First-principles data

[anisotropic Eliashberg theory in PBEsol] Sc2Hf4C7 (#139): anisotropic Eliashberg T_c = 0.2 K
[anisotropic Eliashberg theory in PBEsol] Ti8N7 (Fmmm): anisotropic Eliashberg T_c = 2.4 K